Calculations on the gas-phase reaction Al(CH3CH(CH3)O)(CH3)2 + cyclo[NHSiH2NHSiH2] → Al(NHSiH2NHSiH2CH3)(CH3CH(CH3)O)(CH3) (second reactant: a molecular model of a silazane ring of two Si; surface modeled: silicon nitride) with ωB97X-D3(BJ) (remark: the new group bends back onto the metal, which a surface may not allow; a structure keeps a stray imaginary mode) yield a Δ_rS(298 K, 1 bar) of -204.2 J/(mol K) and a ΣZPE(products) − ΣZPE(reactants) of 12.3 kJ mol⁻¹.
With ωB97X-D3(BJ), we obtain for the gas-phase ligand-exchange reaction MoOF4 + SiH2Cl2 → MoOClF3 + SiH2ClF a Δ_rS(298 K, 1 bar) of 16.2 J/(mol K) and a ΣZPE(products) − ΣZPE(reactants) of 0.5 kJ mol⁻¹.
With ωB97X-D3(BJ), we obtain for the gas-phase reaction ZrF4 + CH3OH → Zr(CH3O)F3 + HF a Δ_rS(298 K, 1 bar) of -1.7 J/(mol K) and a ΣZPE(products) − ΣZPE(reactants) of -6.6 kJ mol⁻¹.
With ωB97X-D3(BJ), we obtain for the gas-phase oxidative addition Ir(hfac)(CO) + NH3 → IrH(hfac)(NH2)(CO) (hfac: hexafluoroacetylacetonate) (remark: a species has a lower, rearranged form) a Δ_rS(298 K, 1 bar) of -157.1 J/(mol K) and a ΣZPE(products) − ΣZPE(reactants) of 4.4 kJ mol⁻¹.
With ωB97X-D3(BJ), we obtain for the gas-phase abstraction SiH2Cl2 + CH3 → SiHCl2 + CH4 a Δ_rS(298 K, 1 bar) of 0.6 J/(mol K) and a ΣZPE(products) − ΣZPE(reactants) of 14.8 kJ mol⁻¹.
Calculations on the reaction WCl5(g) + Si2H6(g) → W(SiH3)Cl4(g) + SiH3Cl(g) with ωB97X-D3(BJ) yield a Δ_rS(298 K, 1 bar) of 16.6 J/(mol K) and a ΣZPE(products) − ΣZPE(reactants) of 3.4 kJ mol⁻¹.
Calculations on the gas-phase oxidative-addition pathway from CoCl2 + H2 to CoH2Cl2 with ωB97X-D3(BJ) (remark: a species has a lower, rearranged form; a species is a high-lying doublet, not what would really form) yield a Δ_rS(298 K, 1 bar) of -108.2 J/(mol K) and a ΣZPE(products) − ΣZPE(reactants) of 10.3 kJ mol⁻¹.
With ωB97X-D3(BJ), we obtain for the gas-phase reaction HfCpCl3 + Si(NH2)(OSiH3)3 → Hf(NH2)CpCl2 + SiCl(OSiH3)3 (second reactant: a molecular model of an amino group on oxide; surface modeled: silicon oxynitride) a Δ_rS(298 K, 1 bar) of 1.1 J/(mol K) and a ΣZPE(products) − ΣZPE(reactants) of -2.3 kJ mol⁻¹.
With ωB97X-D3(BJ), we obtain for the gas-phase ligand exchange Rh(C2H4)2Cp + AlH3 → RhH(C2H4)2 + AlH2Cp a Δ_rS(298 K, 1 bar) of 41.2 J/(mol K) and a ΣZPE(products) − ΣZPE(reactants) of 0.0 kJ mol⁻¹.
Calculations on the gas-phase reaction Hf(N(CH3)2)3Cp + HOSiH2OSiH2OH → Hf(OSiH2OSiH2OH)(N(CH3)2)3 + CpH (second reactant: a molecular model of a pair of neighbouring silanols; surface modeled: silica) with ωB97X-D3(BJ) (remark: the new group bends back onto the metal, which a surface may not allow; a species has a lower, rearranged form) yield a Δ_rS(298 K, 1 bar) of -15.9 J/(mol K) and a ΣZPE(products) − ΣZPE(reactants) of -2.6 kJ mol⁻¹.
Calculations on the gas-phase reaction GeCl4 + HCOOH → GeCl3OCHO + HCl with ωB97X-D3(BJ) yield a Δ_rS(298 K, 1 bar) of -6.4 J/(mol K) and a ΣZPE(products) − ΣZPE(reactants) of -11.3 kJ mol⁻¹.
With ωB97X-D3(BJ), we obtain for the gas-phase reaction SiHCl3 + CH3OH → SiHCl2OCH3 + HCl a Δ_rS(298 K, 1 bar) of -11.2 J/(mol K) and a ΣZPE(products) − ΣZPE(reactants) of -8.6 kJ mol⁻¹.
With ωB97X-D3(BJ), we obtain for the gas-phase ligand-exchange reaction Ti(CH3)Cl3 + SiH2Cl2 → TiCl4 + SiH2ClCH3 a Δ_rS(298 K, 1 bar) of -11.4 J/(mol K) and a ΣZPE(products) − ΣZPE(reactants) of 4.0 kJ mol⁻¹.
With ωB97X-D3(BJ), we obtain for the gas-phase reaction MoO2Br2 + Si(OSiH3)3 → MoOBr2 + Si(O)(OSiH3)3 (second reactant: a molecular model of an E′ centre, which is a threefold Si with an unpaired electron; surface modeled: silica) (remark: the pair has a much lower bound form, so the molecule may stay on the site instead) a Δ_rS(298 K, 1 bar) of 26.5 J/(mol K) and a ΣZPE(products) − ΣZPE(reactants) of -1.3 kJ mol⁻¹.
Calculations on the gas-phase oxidative addition Rh(CH2CHCH2)(CO)2 + NH3 → RhH(CH2CHCH2)(NH2)(CO)2 with ωB97X-D3(BJ) (remark: a species has a lower, rearranged form) yield a Δ_rS(298 K, 1 bar) of -149.4 J/(mol K) and a ΣZPE(products) − ΣZPE(reactants) of 3.1 kJ mol⁻¹.
With ωB97X-D3(BJ), we obtain for the gas-phase ligand-exchange reaction RhCl(PF3)2 + AlI3 → RhI(PF3)2 + AlClI2 a Δ_rS(298 K, 1 bar) of 5.6 J/(mol K) and a ΣZPE(products) − ΣZPE(reactants) of 0.1 kJ mol⁻¹.
With ωB97X-D3(BJ), we obtain for the insertion reaction WO2Cl2 + SiF2 → WO2(SiClF2)Cl in the gas phase (remark: a species has a lower, rearranged form) a Δ_rS(298 K, 1 bar) of -153.8 J/(mol K) and a ΣZPE(products) − ΣZPE(reactants) of 6.7 kJ mol⁻¹.
Calculations on the gas-phase reaction SiCl(CH3)3 + cyclo[NHSiH2NHSiH2] → Si(CH3)3(NHSiH2NHSiH2Cl) (second reactant: a molecular model of a silazane ring of two Si; surface modeled: silicon nitride) with ωB97X-D3(BJ) (remark: a structure keeps a stray imaginary mode) yield a Δ_rS(298 K, 1 bar) of -146.7 J/(mol K) and a ΣZPE(products) − ΣZPE(reactants) of 5.9 kJ mol⁻¹.
Calculations on the gas-phase protolysis Rh(acac)(cod) + N2H4 → Rh(NH2NH)(cod) + Hacac (Hacac: acetylacetone (enol), acac: acetylacetonate, cod: 1,5-cyclooctadiene) with ωB97X-D3(BJ) yield a Δ_rS(298 K, 1 bar) of 25.6 J/(mol K) and a ΣZPE(products) − ΣZPE(reactants) of -2.3 kJ mol⁻¹.
Calculations on the gas-phase reaction MoO2Br2 + Si(OH)2(OSiH3)2 → MoO2(OSi(OH)(OSiH3)2)Br + HBr (second reactant: a molecular model of a geminal silanol; surface modeled: silica) with ωB97X-D3(BJ) yield a Δ_rS(298 K, 1 bar) of -44.1 J/(mol K) and a ΣZPE(products) − ΣZPE(reactants) of -9.3 kJ mol⁻¹.
With ωB97X-D3(BJ), we obtain for the gas-phase reaction HF + Si(OH)3(Si(OH)3) → SiH(OH)3 + SiF(OH)3 (second reactant: a molecular model of an oxygen vacancy, which is an Si-Si bond; surface modeled: silica) a Δ_rS(298 K, 1 bar) of 41.8 J/(mol K) and a ΣZPE(products) − ΣZPE(reactants) of 1.8 kJ mol⁻¹.
Calculations on the reaction Ni(CH2CHCH2)2(g) + Si2H6(g) → Ni(CH2CHCH2)(SiH3)(g) + SiH3CH2CHCH2(g) with ωB97X-D3(BJ) yield a Δ_rS(298 K, 1 bar) of 55.3 J/(mol K) and a ΣZPE(products) − ΣZPE(reactants) of -0.6 kJ mol⁻¹.
Calculations on the gas-phase reaction WCl5 + Si(NH2)4 → W(NH2)Cl4 + SiCl(NH2)3 (second reactant: a molecular model of an amino group; surface modeled: silicon nitride) with ωB97X-D3(BJ) yield a Δ_rS(298 K, 1 bar) of 21.7 J/(mol K) and a ΣZPE(products) − ΣZPE(reactants) of 0.9 kJ mol⁻¹.
With ωB97X-D3(BJ), we obtain for the gas-phase oxidative-addition pathway from RhCl(PF3)2 + CH4 to RhH(CH3)Cl(PF3)2 a Δ_rS(298 K, 1 bar) of -134.9 J/(mol K) and a ΣZPE(products) − ΣZPE(reactants) of -0.1 kJ mol⁻¹.